Calculated properties

* monoclinic BiRuO₄ (Pc, #7): r²SCAN nearest neighbours (Ru–O) 1.87 Å, nearest neighbours (Bi–O) 2.22 Å
* hexagonal LaZn₂ (P6₃/mmc, #194): r²SCAN nearest neighbours (Zn–Zn) 2.69 Å, nearest neighbours (La–Zn) 3.15 Å
* triclinic Ag₅PtCl₁₂ (P1̄, #2): r2SCAN+rVV10 nearest neighbours (Pt–Cl) 2.33 Å, nearest neighbours (Ag–Cl) 2.44 Å
* cubic Li₆ZnBr₈ (Fm3̄m, #225): r²SCAN nearest neighbours (Zn–Br) 2.63 Å, nearest neighbours (Li–Br) 2.73 Å
* monoclinic AlCrSe₃ (P2₁/m, #11): r2SCAN+rVV10 nearest neighbours (Al–Se) 2.33 Å, nearest neighbours (Cr–Se) 2.53 Å
* CaLa2Cu2Zn2Si4 (Immm): r²SCAN nearest neighbours (Cu–Si) 2.35 Å, nearest neighbours (Zn–Si) 2.54 Å, nearest neighbours (Ca–Cu) 3.11 Å, nearest neighbours (La–Si) 3.17 Å
* monoclinic Co₂RhTe₆ (C2/m, #12): r²SCAN nearest neighbours (Co–Te) 2.50 Å, nearest neighbours (Rh–Te) 2.65 Å
* rhombohedral Tl₆PbCl₈ (R3̄, #148): r2SCAN+rVV10 nearest neighbours (Pb–Cl) 2.87 Å, nearest neighbours (Tl–Cl) 3.10 Å
* tetragonal TlAcSnCl₆ (P4₂nm, #102): r2SCAN+rVV10 nearest neighbours (Sn–Cl) 2.82 Å, nearest neighbours (Ac–Cl) 2.88 Å, nearest neighbours (Tl–Cl) 3.09 Å
* Y5Rh2Sb (I4/mcm): r²SCAN nearest neighbours (Y–Rh) 2.89 Å, nearest neighbours (Y–Sb) 3.30 Å
* TaRu (Pmma): r²SCAN nearest neighbours (Ta–Ru) 2.63 Å
* cubic ordered Mg₀.₅Zn₀.₅ (Pm3̄m, #221): r²SCAN nearest neighbours (Mg–Zn) 2.83 Å
* orthorhombic Zr₃NiRh₂ (Cmmm, #65): r²SCAN nearest neighbours (Zr–Ni) 2.77 Å, nearest neighbours (Zr–Rh) 2.82 Å
* triclinic C₁₄H₁₄O₂Se₂ (P1̄, #2): r2SCAN+rVV10 nearest neighbours (H–O) 0.98 Å, nearest neighbours (C–H) 1.08 Å, nearest neighbours (C–C) 1.39 Å, nearest neighbours (C–Se) 1.92 Å
* orthorhombic CHCuN₇ (P2₁2₁2₁, #19): r2SCAN+rVV10 nearest neighbours (C–H) 1.08 Å, nearest neighbours (N–N) 1.14 Å, nearest neighbours (C–N) 1.33 Å, nearest neighbours (Cu–N) 1.96 Å
* monoclinic C₁₇H₁₅CdNO₆ (C2/c, #15): r2SCAN+rVV10 nearest neighbours (H–C) 1.08 Å, nearest neighbours (C–O) 1.26 Å, nearest neighbours (N–C) 1.34 Å, nearest neighbours (C–C) 1.38 Å, nearest neighbours (N–Cd) 2.27 Å
* La3AlSe6 (Cmc21): r2SCAN+rVV10 nearest neighbours (Al–Se) 2.39 Å, nearest neighbours (La–Se) 2.91 Å
* triclinic SFWO (Sr₂FeWO₆) (P1̄, #2): r2SCAN+U nearest neighbours (W–O) 1.89 Å, nearest neighbours (Fe–O) 2.04 Å, nearest neighbours (Sr–O) 2.53 Å
* Zr8C4ON3 (R-3m): r²SCAN nearest neighbours (Zr–C) 2.27 Å, nearest neighbours (Zr–N) 2.33 Å, nearest neighbours (Zr–O) 2.38 Å
* orthorhombic Rh₆PdPt₅ (Immm, #71): r²SCAN nearest neighbours (Rh–Pd) 2.73 Å, nearest neighbours (Rh–Pt) 2.73 Å, nearest neighbours (Rh–Rh) 2.73 Å
* orthorhombic Ca₄CuGa₃ (Pmm2, #25): r²SCAN nearest neighbours (Cu–Ga) 2.46 Å, nearest neighbours (Ga–Ga) 2.66 Å, nearest neighbours (Ca–Cu) 3.01 Å, nearest neighbours (Ca–Ga) 3.08 Å
* orthorhombic Sr₂FeInO₅ (Cmc2₁, #36): r2SCAN+U nearest neighbours (Fe–O) 1.86 Å, nearest neighbours (In–O) 2.18 Å, nearest neighbours (Sr–O) 2.48 Å
* tetragonal CsLaFe₄P₄ (P4/mmm, #123): r²SCAN nearest neighbours (Fe–P) 2.27 Å, nearest neighbours (La–P) 3.17 Å, nearest neighbours (Cs–P) 3.67 Å
* Sc3Zn9Al2 (Immm): r²SCAN nearest neighbours (Zn–Zn) 2.42 Å, nearest neighbours (Zn–Al) 2.53 Å, nearest neighbours (Sc–Zn) 2.89 Å
* monoclinic HfCoZn₃ (P2₁/m, #11): r²SCAN nearest neighbours (Co–Zn) 2.46 Å, nearest neighbours (Hf–Co) 2.51 Å
* La2Pt4Al3Sn (P-4m2): r²SCAN nearest neighbours (Pt–Al) 2.48 Å, nearest neighbours (Pt–Sn) 2.66 Å, nearest neighbours (La–Pt) 3.34 Å
* orthorhombic DyAsTe (Pnma, #62): r²SCAN nearest neighbours (As–As) 2.61 Å, nearest neighbours (Dy–As) 2.99 Å, nearest neighbours (Dy–Te) 3.11 Å
* orthorhombic Cu₆TaO₈ (F222, #22): r2SCAN+U nearest neighbours (Cu–O) 1.90 Å, nearest neighbours (Ta–O) 2.12 Å
* monoclinic C₁₈H₁₂FeN₅O₃ (P2₁, #4): r2SCAN+rVV10 nearest neighbours (C–H) 1.08 Å, nearest neighbours (O–N) 1.18 Å, nearest neighbours (C–O) 1.23 Å, nearest neighbours (C–N) 1.33 Å, nearest neighbours (Fe–N) 1.67 Å
* cubic KAg₃Mg₄F₁₂ (Im3̄, #204): r²SCAN nearest neighbours (Mg–F) 1.98 Å, nearest neighbours (Ag–F) 2.47 Å, nearest neighbours (K–F) 2.77 Å
* LaAl3Si (I4mm): r²SCAN nearest neighbours (Al–Si) 2.55 Å, nearest neighbours (La–Si) 3.25 Å
* tetragonal Sc₃In₂Al (P4/mmm, #123): r²SCAN nearest neighbours (Sc–Al) 2.99 Å, nearest neighbours (Sc–In) 3.13 Å